MoSi2 (I4/mmm), isolated 1.13 nm thick (110) slab, slab of 5 atomic layers, ordered Cl adlayer (5.6 atoms/nm²) on the top surface
functional: RPBE on rescaled r²SCAN geometries
remark: this method missed its lab check on elements' work functions
work function (mean of the top and bottom faces): 5.01 eV